Simulation summary

formula & space group & method & elastic stiffness C11 [GPa] & elastic stiffness C12 [GPa] & elastic stiffness C13 [GPa] & elastic stiffness C22 [GPa] & elastic stiffness C23 [GPa] & elastic stiffness C33 [GPa] \\
\hline
Ca2ZnBiSb & Cmc21 & r2SCAN+rVV10 & 100 & 35.4 & 26.0 & 76.4 & 19.3 & 50.3 \\